First-principles data

Within DFT-r2SCAN, marcasite iron disulfide (100) (S-terminated, with Fe beneath) is found to have an outward relaxation of surface S atoms relative to the slab center of -0.04 Å.

The Ti–P complex (Ti(Hf)–P(Si)) in HfSiO4 (hafnium silicate) in No. 141 was studied in DFT-r2SCAN, where its lowest energy found relative to the nearest-neighbour configuration for defects 4.65 Å apart in charge state +1 equals 0.07 eV.